| formula | symmetry | functional | result |
|---|---|---|---|
| KNaLaCl5 | C2/c, No. 15 | r²SCAN+rVV10 | minimum sodium–chlorine bond distance d_min 2.61 Å; minimum lanthanum–chlorine bond distance d_min 2.76 Å; minimum potassium–chlorine bond distance d_min 3.04 Å |
| ScCu2Zn | P63/mmc, No. 194 | r2SCAN | minimum copper–zinc bond distance d_min 2.50 Å; minimum scandium–copper bond distance d_min 2.68 Å |
| Sc4Pd2ZnIn | R-3m, No. 166 | r2SCAN | minimum scandium–zinc bond distance d_min 2.81 Å; minimum scandium–palladium bond distance d_min 2.86 Å; minimum scandium–indium bond distance d_min 2.96 Å |
| C8H2ClIN2S2Se2 | Pc, No. 7 | r²SCAN+rVV10 | minimum carbon–iodine bond distance d_min 2.08 Å |
| Y2Mg2Cu15 | R-3m, No. 166 | r2SCAN | first-neighbor distance r(Cu–Cu) 2.46 Å; minimum magnesium–copper bond distance d_min 2.59 Å; minimum yttrium–copper bond distance d_min 2.98 Å |
| Tl2AgCuCl4 | I-42m | r²SCAN+rVV10 | minimum copper–chlorine bond distance d_min 2.36 Å; minimum silver–chlorine bond distance d_min 2.61 Å; minimum thallium–chlorine bond distance d_min 3.16 Å |
| Ba2Pt3AuIn4 | P-4m2, No. 115 | r2SCAN | minimum platinum–indium bond distance d_min 2.68 Å; minimum gold–indium bond distance d_min 2.76 Å; minimum barium–platinum bond distance d_min 3.49 Å |
| Fe2O(CO3)2 | P321, No. 150 | r²SCAN+U | minimum carbon–oxygen bond distance d_min 1.28 Å; minimum iron–oxygen bond distance d_min 1.76 Å |
| PdSeICl | P-1 | r²SCAN+rVV10 | minimum palladium–selenium bond distance d_min 2.40 Å; minimum palladium–chlorine bond distance d_min 2.42 Å; minimum selenium–iodine bond distance d_min 2.57 Å |
| Pd3AgB | Pm-3m, No. 221 | r2SCAN | minimum palladium–boron bond distance d_min 2.08 Å; minimum palladium–silver bond distance d_min 2.94 Å |
| CaAu2GeS4 | I222, No. 23 | r²SCAN+rVV10 | minimum germanium–sulfur bond distance d_min 2.25 Å; minimum gold–sulfur bond distance d_min 2.32 Å; minimum calcium–sulfur bond distance d_min 2.79 Å |
| Ba(OH)Cl·4H2O | P-1, No. 2 | r²SCAN+rVV10 | minimum oxygen–hydrogen bond distance d_min 0.97 Å; minimum hydrogen–chlorine bond distance d_min 2.21 Å; minimum barium–oxygen bond distance d_min 2.74 Å |